Computed values

freestanding (011)-oriented ZrO2 thin film 8 cation layers thick, cut from the ferroelectric orthorhombic Pca2_1 phase, uncapped clean surfaces, c-axis polar, sides named for the polarization inherited from the bulk on cutting; r2SCAN+rVV10 (remark: not checked against measurements; the film left that phase as it relaxed, and what it became depends on the search); mean Bader charge of the cations in cation layer 7 from the face the polarization points toward 2.64 e; mean Bader charge of the cations in cation layer 8 from the face the polarization points toward 2.62 e